crystal & space group & theory & result \\
\hline
Ag11 Sr3 & Immm & PBEsol & bulk elastic modulus 66 GPa \\
N2 Sc1 Ti2 & Immm & r²SCAN & frequency of the highest optical mode at q = 0 neglecting LO–TO splitting 566 1/cm; lowest optical phonon frequency 239 1/cm; root-mean-square vibrational frequency 394 1/cm \\
Ga1 Ni2 O4 & Fd$\bar{3}$m & Meep, on r²SCAN & WGP extinction ratio at 248 nm 15.9 dB; wire-grid polarizer transmittance at 248 nm 59 % \\
B8 Ta3 Ti1 & P6/mmm & r²SCAN, Reuss's bound at 300 K & bulk modulus (Reuss bound) at room temperature calculated with r²SCAN 287.2 GPa \\